Calculated properties

When interstitial H in amorphous In-Ga-Zn oxide (In:Ga:Zn = 1:4:1) (charge +1, as a hydroxyl whose O is bonded to Ga at 1.87 Å, In at 2.25 Å, with the next O 2.42 Å from H) is calculated with r2SCAN (remark: a learned potential made the glass; this method's wavenumbers just missed their lab check), the harmonic O-H stretch wavenumber is 3670 cm-1, the O-H bond length is 0.971 Å and the Bader charge of H is 0.61 e.

When the reaction Si-H + HF → Si-F + H2 of one molecule with one Si-H bond in amorphous H12Si108 (a-Si:H, 10 at.% H) (at one 1.49 Å bond picked for a low transition state, with the attacked Si bonded to H at 1.49, H at 1.49, Si at 2.30 and Si at 2.30 Å, and the leaving H to Si at 1.49 Å, the 2nd of 2 such, at the transition state) is calculated with r²SCAN+rVV10 (remark: a learned potential made the glass; other bonds change too; the highest of 2 saddles), the Bader charge of the attacked Si is 0.65 e, the Bader charge of the leaving H is -0.47 e, the Bader charge of the molecule's F is -0.82 e and the Bader charge of the transferred H is 0.41 e.

When substitutional C on the S site in a freestanding puckered SnS monolayer is calculated with HSE06 (remark: a lower bound, as the guest's own compounds aren't counted; not checked against measurements), the formation energy when neutral (Sn-rich, with C from graphite) is 3.86 eV and the formation energy when neutral (S-rich, with C from graphite) is 4.67 eV.

We ran r²SCAN-D4/SMD//B3LYP-D4 on the aqueous oxidation of the Ge-H bond of Ge(SiH3)2F-H (a cluster model of SiGe) by peracetic acid (3 further explicit waters, etchant at 1 mol/L, multistep oxidation) (remark: this method missed its lab check) and found that its Gibbs energy of the reactant complex relative to the separated reactants (25 °C) is 20.5 kJ/mol, its Gibbs energy of the intermediate relative to the separated reactants (adduct, 25 °C) is 22.0 kJ/mol, its Gibbs energy of the second transition state relative to the separated reactants (Ge-O forms, H-O forms, Ge-H breaks and O-O breaks, 25 °C) is 60.9 kJ/mol and its Gibbs energy of the product complex relative to the separated reactants (25 °C) is -361.2 kJ/mol.